First-principles data

With DFT-r2SCAN, we obtain for Ti_W (site 1 of 2) in MoW4C5 [P-6m2, no. 187] (1/16 substitution) a substitution energy of 0.09 eV.
With DFT-HSE06, we obtain for Al3CuTi2 [P63/mmc, no. 194] a calculated band gap of 0.00 eV.
Calculations on a neutral Al interstitial in Mg3Al2Se6 [R3] (33-atom cell) with TASK yield a net spin moment of the cell of 0.993 μB and a largest spin moment on one atom of 0.214 μB.
With DFT-PBEsol, we obtain for a (110)-oriented surface of CuCo4Ti5 [P4/mmm, no. 123] (6.2 Å thick) a density of states within about 0.2 eV of the Fermi level of 0.810 states/eV per atom, a spin polarisation near the Fermi level of 4.74 % and a largest spin moment on one atom of 0.218 μB.
Calculations on a (100)-oriented surface of Ga2PdPtLa [P4/nmm, no. 129] (4.3 Å thick) with r2SCAN+SOC (remark: doubtful) yield a density of states within about 0.2 eV of the Fermi level of 0.520 states/eV per atom.
With SevenNet-l3i5 (machine-learned potential), we obtain for a (110)-oriented surface of FeVTi2 [P4/mmm, no. 123] (6.2 Å thick) a surface energy of 1.79 J/m².
With DFT-r2SCAN, we obtain for a (110)-oriented surface of PdPtCo2 [P4/mmm, no. 123] (7.5 Å thick) a density of states within about 0.2 eV of the Fermi level of 0.871 states/eV per atom, a spin polarisation near the Fermi level of -63.41 % and a largest spin moment on one atom of 2.252 μB.
With DFT-PBEsol, we obtain for Tl2HfCl4I2 [C2/m] a formation energy of -1.36 eV per atom.
Calculations on a (110)-oriented surface of Zr3Hf2N5 [I4/mmm, no. 139] (9.1 Å thick) with HISS yield a calculated band gap of 0.00 eV.
With MACE-MPA-0 (machine-learned potential), we obtain for In_Hg in HgSr2O2Br2 [C2/m, no. 12] (1/4 substitution) a substitution energy of -0.58 eV.
Calculations on a neutral Pd vacancy in V6PdAl [Pm-3] (32-atom cell) with DFT-HSE06 yield a density of states within about 0.4 eV of the Fermi level of 0.943 states/eV per atom.
With DFT-r2SCAN, we obtain for a (110) film of Fe4Ir (about 9 Å thick ({310} on the underlying cubic axes), with Mo for the outermost Fe) a density of states within about 0.2 eV of the Fermi level of 0.699 states/eV per atom, a spin polarisation near the Fermi level of -16.70 % and a largest spin moment on one atom of 3.013 μB.